First-principles data

Within GGA-PBEsol, Sn₂Ca₂AsP [P4mm] is found to have an elastic constant C33 of 103.4 GPa, an elastic constant C44 of 21.65 GPa, a Poisson's ratio (Hill average) of 0.259, a longitudinal speed of sound in a polycrystal of 4.327 km/s, a transverse speed of sound in a polycrystal of 2.469 km/s and an elastic Debye temperature of 277.1 K. Within GGA-PBEsol, GaZn₂Y [P6₃/mmc] is found to have an elastic constant C33 of 113.9 GPa, an elastic constant C44 of 57.24 GPa, a Poisson's ratio (Hill average) of 0.274, a longitudinal speed of sound in a polycrystal of 4.563 km/s, a transverse speed of sound in a polycrystal of 2.547 km/s and an elastic Debye temperature of 322.0 K. Ca₅Sr₄Ba₄ [I4/m] was studied in GGA-PBEsol, where its elastic constant C33 equals 15.04 GPa, its elastic constant C44 equals 11.96 GPa, its Poisson's ratio (Hill average) equals 0.325, its longitudinal speed of sound in a polycrystal equals 2.621 km/s, its transverse speed of sound in a polycrystal equals 1.335 km/s and its elastic Debye temperature equals 121.1 K. Within HSEsol, Zr3Nb2MoN6 [P-6m2] is found to have an elastic constant C33 of 624.4 GPa, an elastic constant C44 of 160.9 GPa and a Poisson's ratio (Hill average) of 0.264. Within GGA-PBEsol, TaZn8 [I4/mmm] is found to have an elastic constant C33 of 171.4 GPa, an elastic constant C44 of 61.19 GPa, a Poisson's ratio (Hill average) of 0.313, a longitudinal speed of sound in a polycrystal of 4.436 km/s, a transverse speed of sound in a polycrystal of 2.313 km/s and an elastic Debye temperature of 318.1 K. InZn₂Ba₄ [R3̄m] was studied in GGA-PBEsol, where its elastic constant C33 equals 34.10 GPa, its elastic constant C44 equals 11.42 GPa, its Poisson's ratio (Hill average) equals 0.243, its longitudinal speed of sound in a polycrystal equals 2.501 km/s, its transverse speed of sound in a polycrystal equals 1.457 km/s and its elastic Debye temperature equals 143.5 K. Al₂Ti₃Hf [P3̄m1] was studied in GGA-PBEsol, where its elastic constant C33 equals 217.3 GPa, its elastic constant C44 equals 71.35 GPa and its Poisson's ratio (Hill average) equals 0.256. Al₂VTi₃C₂ [P3̄m1] was studied in HSE, where its elastic constant C33 equals 311.8 GPa, its elastic constant C44 equals 130.1 GPa and its Poisson's ratio (Hill average) equals 0.185. Within GGA-PBEsol, CaRbCO₃F [P6̄m2] is found to have an elastic constant C33 of 105.5 GPa, an elastic constant C44 of 20.71 GPa, a Poisson's ratio (Hill average) of 0.291, a longitudinal speed of sound in a polycrystal of 5.284 km/s, a transverse speed of sound in a polycrystal of 2.867 km/s and an elastic Debye temperature of 388.1 K. MgKSbCl₆ [P312] was studied in GGA-PBEsol, where its elastic constant C33 equals 13.97 GPa, its elastic constant C44 equals 6.75 GPa, its Poisson's ratio (Hill average) equals 0.323, its longitudinal speed of sound in a polycrystal equals 3.120 km/s, its transverse speed of sound in a polycrystal equals 1.596 km/s and its elastic Debye temperature equals 172.5 K. AgPd₃La₂P₄ [P4̄m2] was studied in HSE, where its elastic constant C33 equals 186.7 GPa, its elastic constant C44 equals 55.74 GPa and its Poisson's ratio (Hill average) equals 0.329. Ta5Mo4 [I4/mmm] was studied in GGA-PBEsol, where its elastic constant C33 equals 412.4 GPa, its elastic constant C44 equals 79.26 GPa, its Poisson's ratio (Hill average) equals 0.329, its longitudinal speed of sound in a polycrystal equals 5.011 km/s, its transverse speed of sound in a polycrystal equals 2.528 km/s and its elastic Debye temperature equals 331.5 K. Mg4HgSeTe4 [I-4] was studied in GGA-PBEsol, where its elastic constant C33 equals 49.25 GPa, its elastic constant C44 equals 17.86 GPa, its highest zone-centre vibration of the computed cell equals 280.6 cm⁻¹, its Poisson's ratio (Hill average) equals 0.355, its longitudinal speed of sound in a polycrystal equals 3.490 km/s and its transverse speed of sound in a polycrystal equals 1.653 km/s. Within GGA-PBEsol, GaV₄MgC₂ [P6̄m2] is found to have an elastic constant C33 of 263.7 GPa, an elastic constant C44 of 99.55 GPa, a Poisson's ratio (Hill average) of 0.209, a longitudinal speed of sound in a polycrystal of 7.381 km/s, a transverse speed of sound in a polycrystal of 4.475 km/s and an elastic Debye temperature of 638.2 K. Within GGA-PBEsol, Al₃NiNb₂ [P6₃/mmc] is found to have an elastic constant C33 of 313.2 GPa, an elastic constant C44 of 112.0 GPa, a Poisson's ratio (Hill average) of 0.225, a longitudinal speed of sound in a polycrystal of 7.188 km/s, a transverse speed of sound in a polycrystal of 4.284 km/s and an elastic Debye temperature of 577.8 K. Bi₂Sn₄P [R3̄m] was studied in vdW-DF-cx, where its elastic constant C33 equals 59.44 GPa, its elastic constant C44 equals 36.01 GPa, its Poisson's ratio (Hill average) equals 0.307, its longitudinal speed of sound in a polycrystal equals 3.136 km/s, its transverse speed of sound in a polycrystal equals 1.655 km/s and its elastic Debye temperature equals 179.7 K. Pt₂LaSrP₂ [P3̄m1] was studied in GGA-PBEsol, where its elastic constant C33 equals 131.3 GPa, its elastic constant C44 equals 40.71 GPa, its Poisson's ratio (Hill average) equals 0.310, its longitudinal speed of sound in a polycrystal equals 4.319 km/s, its transverse speed of sound in a polycrystal equals 2.266 km/s and its elastic Debye temperature equals 273.5 K. Ge₁₃Si [R3] was studied in GGA-PBEsol, where its elastic constant C33 equals 153.3 GPa, its elastic constant C44 equals 45.54 GPa, its Poisson's ratio (Hill average) equals 0.209 and its Vickers hardness (empirical estimate) equals 7.639 GPa. Within GGA-PBEsol, GaFeZr₄ [P4/mcc] is found to have an elastic constant C33 of 147.9 GPa, an elastic constant C44 of 15.88 GPa, a Poisson's ratio (Hill average) of 0.419, a longitudinal speed of sound in a polycrystal of 4.395 km/s, a transverse speed of sound in a polycrystal of 1.642 km/s and an elastic Debye temperature of 208.2 K. ScAsO3 [R3m] was studied in GGA-PBEsol, where its elastic constant C33 equals 93.72 GPa, its elastic constant C44 equals 22.36 GPa, its Poisson's ratio (Hill average) equals 0.346, its longitudinal speed of sound in a polycrystal equals 5.824 km/s, its transverse speed of sound in a polycrystal equals 2.825 km/s and its elastic Debye temperature equals 388.4 K. Within HSE, HfZrNbN2 [R3m] is found to have an elastic constant C33 of 432.2 GPa, an elastic constant C44 of 142.5 GPa and a Poisson's ratio (Hill average) of 0.265. Be2GeSiP4 [I-4] was studied in GGA-PBEsol, where its elastic constant C33 equals 162.7 GPa, its elastic constant C44 equals 81.16 GPa, its Poisson's ratio (Hill average) equals 0.212, its longitudinal speed of sound in a polycrystal equals 7.857 km/s, its transverse speed of sound in a polycrystal equals 4.749 km/s and its elastic Debye temperature equals 608.1 K. Within GGA-PBEsol, Al₂Ga₂P₃Sb [P3m1] is found to have an elastic constant C33 of 154.8 GPa, an elastic constant C44 of 32.08 GPa, a Poisson's ratio (Hill average) of 0.284 and a Vickers hardness (empirical estimate) of 5.624 GPa. Al₂Ga₂N₃P [R3m] was studied in GGA-PBEsol, where its elastic constant C33 equals 302.1 GPa, its elastic constant C44 equals 52.54 GPa, its Poisson's ratio (Hill average) equals 0.302, its Vickers hardness (empirical estimate) equals 9.738 GPa, its longitudinal speed of sound in a polycrystal equals 7.261 km/s and its transverse speed of sound in a polycrystal equals 3.864 km/s.